First-principles data

| Crystal | Space group | System | Functional | Remark | Result |
|---|---|---|---|---|---|
| 4H-silicon carbide | - | complex formed by a vanadium substitutional on Si and a B substitutional on C, 4H polytype, charge -1, spin 1/2, on the quasi-cubic site of C and the quasi-cubic site of Si, about Cs symmetry, nucleus: C with 3 Si at 1.85 to 1.86 Å and 1 V at 1.97 Å, 1.97 Å from the atom with the most spin, mean of 2 alike | r2SCAN on HSE06 geometries | a mean over unlike nuclei or directions; sensitive to the k-mesh | integrated spin magnetization in the atom's Voronoi volume -0.003 electrons |
| gallium nitride | - | P_N–Li_Ga, charge +1, spin 1/2, about C1 symmetry, nucleus: P with 1 N at 1.75 Å, 1 Li at 2.28 Å and 2 Ga at 2.32 to 2.33 Å, part of the defect and with the most spin | PBEsol on HSE06 geometries | this charge is never the stable one | integrated spin magnetization in the atom's Voronoi volume 0.388 electrons |
| hexagonal La2O3 | P-3m1 | Y on La's site next to Zr on La's site, charge 0, spin 1/2, about Cs symmetry, nucleus: La with 7 O at 2.38 to 2.68 Å, 4.0 Å from the atom with the most spin, mean of 2 alike | r2SCAN on HSE06 geometries | this charge is never the stable one | integrated spin magnetization in the atom's Voronoi volume 0.007 electrons |
| monoclinic hafnium oxide | - | Lu_Hf–F_O, charge +1, spin 1/2, on the O site with 3 Hf at a mean 2.08 Å, about C1 symmetry, nucleus: Hf with 7 O at 2.04 to 2.26 Å, 3.51 Å from the atom with the most spin | PBEsol on HSE06 geometries | - | integrated spin magnetization in the atom's Voronoi volume -0.004 electrons |
| beta-silicon nitride | - | Bi_Si, charge 0, spin 1/2, about Cs symmetry, nucleus: Si with 4 N at 1.69 to 1.76 Å, 1.69 Å from the atom with the most spin, mean of 2 alike | PBEsol on HSE06 geometries | this charge is never the stable one | integrated spin magnetization in the atom's Voronoi volume 0.004 electrons |
| Si2N2O | Cmc21 | Al on Si's site next to P on Si's site, charge +1, spin 1/2, about C1 symmetry, nucleus: P with 1 O at 1.52 Å and 3 N at 1.64 to 1.65 Å, part of the defect, 4.05 Å from the atom with the most spin | r2SCAN on HSE06 geometries | - | integrated spin magnetization in the atom's Voronoi volume 0.000 electrons |
| low quartz (silica) | - | Sn_Si–Mg_Si, charge -1, spin 1/2, about C1 symmetry, nucleus: Si with 4 O at 1.61 to 1.62 Å, 5.42 Å from the atom with the most spin | DD-PBE0 on HSE06 geometries | HSE06, which gave the structure, may spread the hole too far | integrated spin magnetization in the atom's Voronoi volume 0.000 electrons |
| gallium phosphide | - | P_Ga, charge -1, spin 1/2, about C3v symmetry, nucleus: Ga with 4 P at 2.35 to 2.36 Å, 6.93 Å from the atom with the most spin, mean of 3 alike | HSE06 | - | integrated spin magnetization in the atom's Voronoi volume 0.004 electrons; s-projected spin magnetization within the atom's PAW sphere 0.001 electrons; local p-channel spin population (PAW-sphere projection) 0.002 electrons |
| carbon | Fd-3m | Ru_C, charge -1, spin 1/2, about C3v symmetry, nucleus: Ru with 12 C at 1.81 to 2.58 Å, part of the defect and with the most spin | PBEsol on HSE06 geometries | - | integrated spin magnetization in the atom's Voronoi volume 0.236 electrons |
| HZO | Pc | Y_Hf–Al_Hf, polar orthorhombic phase, Hf and Zr in alternate (001) planes, charge -1, spin 1/2, about C1 symmetry, nucleus: Hf with 7 O at 2.06 to 2.22 Å, 3.63 Å from the atom with the most spin | r2SCAN on HSE06 geometries | this charge is never the stable one | integrated spin magnetization in the atom's Voronoi volume -0.002 electrons |
| c-indium oxide | - | Rh_In, charge +1, spin 1/2, on the In site with 6 O at a mean 2.18 Å, about Ci symmetry, nucleus: In with 6 O at 2.11 to 2.29 Å, 3.34 Å from the atom with the most spin, mean of 2 alike | HSE06 | - | integrated spin magnetization in the atom's Voronoi volume 0.008 electrons; s-projected spin magnetization within the atom's PAW sphere 0.003 electrons; local p-channel spin population (PAW-sphere projection) 0.005 electrons; d-orbital spin population in the atom's PAW sphere 0.002 electrons |
| alpha-alumina | R-3c | Zr_Al–Si_Al, charge +1, spin 1/2, about C1 symmetry, nucleus: Si with 6 O at 1.69 to 1.91 Å, part of the defect, 3.31 Å from the atom with the most spin | HSE06 | this charge is never the stable one | integrated spin magnetization in the atom's Voronoi volume 0.011 electrons; s-projected spin magnetization within the atom's PAW sphere 0.007 electrons; local p-channel spin population (PAW-sphere projection) 0.004 electrons; d-orbital spin population in the atom's PAW sphere 0.001 electrons |